DFT results

crystal, symmetry, functional, shear modulus μ [GPa], E [GPa]
KAcS2, P63/mmc, r²SCAN+rVV10, 21, 54